First-principles data

crystal, space group, theory, E_hull (compound itself excluded from the hull) [meV atom⁻¹]
Ba8Ru7O24, P-3m1, r2SCAN, -1